First-principles data

| compound | system | theory | remark | work function [eV] |
|---|---|---|---|---|
| IrV | thin (110)-oriented layer, thickness of about 8 Å, with substitution of the outermost Ir by Pt | LDA | doubtful | 5.09 |
| CdI2-type platinum diselenide | atomically thin sheet, 5-layer | r²SCAN | - | 4.80 |